crystal, case, method, remark, result
"AlMe3 adsorbed on bare α-quartz SiO2(0001), closed by siloxane bridges", "molecular adsorption, coverage 0.70 nm⁻²", r²SCAN+rVV10, -, "q_ads (Bader, net) 0.03 e; ΔE_vac on adsorption 0.36 eV"
Si(nPr)Cl3 adsorbed on bare Co(0001), "molecular adsorption, coverage 1.19 nm⁻²", r²SCAN+rVV10, "at best metastable, as a reacted form is lower in r2SCAN+rVV10", "q_ads (Bader, net) -0.07 e; adsorption-induced work function change -0.74 eV; magnitude of the net Hirshfeld spin moment on the adsorbate 0.07 Bohr magnetons"
MoO on the Si-terminated (110) surface of Mo5Si3, -, rev-vdW-DF2, -, "total net Bader charge summed over the adsorbate atoms 0.20 e; work-function difference between the surface with and without the adsorbate, one adsorbate per 1.01 nm² 0.60 eV; largest harmonic frequency of the adsorbed species 943 cm⁻¹"
PO adsorbed on Ir(111), -, rev-vdW-DF2, -, "total net Bader charge summed over the adsorbate atoms 0.12 e; work-function difference between the surface with and without the adsorbate, one adsorbate per 1.03 nm² 0.60 eV; largest harmonic frequency of the adsorbed species 1213 cm⁻¹"